{"compound": "gaseous Cu(PH3)", "system": "name: (phosphine)copper", "method": "G0W0@ωB97X-D3(BJ)//ωB97X-D3(BJ)", "remark": "not checked against measurements", "ionization energy of occupied level 1, counted from the highest, degenerate levels grouped [eV]": 5.7, "ionization energy of occupied level 2, counted from the highest, degenerate levels grouped [eV]": 8.7, "ionization energy of occupied level 3, counted from the highest, degenerate levels grouped [eV]": 9.0, "ionization energy of occupied level 4, counted from the highest, degenerate levels grouped [eV]": 9.2, "ionization energy of occupied level 5, counted from the highest, degenerate levels grouped [eV]": 9.4, "ionization energy of occupied level 6, counted from the highest, degenerate levels grouped [eV]": 12.4}
{"compound": "gaseous SnHF2", "system": "name: difluorohydridotin", "method": "G0W0@ωB97X-D3(BJ)//ωB97X-D3(BJ)", "remark": "not checked against measurements", "ionization energy of occupied level 1, counted from the highest, degenerate levels grouped [eV]": 10.2, "ionization energy of occupied level 2, counted from the highest, degenerate levels grouped [eV]": 13.2, "ionization energy of occupied level 3, counted from the highest, degenerate levels grouped [eV]": 13.9, "ionization energy of occupied level 4, counted from the highest, degenerate levels grouped [eV]": 14.1, "ionization energy of occupied level 5, counted from the highest, degenerate levels grouped [eV]": 14.5, "ionization energy of occupied level 6, counted from the highest, degenerate levels grouped [eV]": 14.9}
{"compound": "gaseous FeF(CO)2", "system": "name: dicarbonylfluoroiron", "method": "G0W0@ωB97X-D3(BJ)//ωB97X-D3(BJ)", "remark": "not checked against measurements; a ground state's spin is unsure", "ionization energy of occupied level 1, counted from the highest, degenerate levels grouped [eV]": 7.7, "ionization energy of occupied level 2, counted from the highest, degenerate levels grouped [eV]": 8.4, "ionization energy of occupied level 3, counted from the highest, degenerate levels grouped [eV]": 9.5, "ionization energy of occupied level 4, counted from the highest, degenerate levels grouped [eV]": 9.8, "ionization energy of occupied level 5, counted from the highest, degenerate levels grouped [eV]": 10.6, "ionization energy of occupied level 6, counted from the highest, degenerate levels grouped [eV]": 11.1}
{"compound": "gaseous SiH3(NEtMe)", "system": "name: (ethylmethylamino)silane", "method": "G0W0@ωB97X-D3(BJ)//ωB97X-D3(BJ)", "ionization energy of occupied level 1, counted from the highest, degenerate levels grouped [eV]": 8.7, "ionization energy of occupied level 2, counted from the highest, degenerate levels grouped [eV]": 12.3, "ionization energy of occupied level 3, counted from the highest, degenerate levels grouped [eV]": 12.4, "ionization energy of occupied level 4, counted from the highest, degenerate levels grouped [eV]": 12.8, "ionization energy of occupied level 5, counted from the highest, degenerate levels grouped [eV]": 13.3, "ionization energy of occupied level 6, counted from the highest, degenerate levels grouped [eV]": 14.2}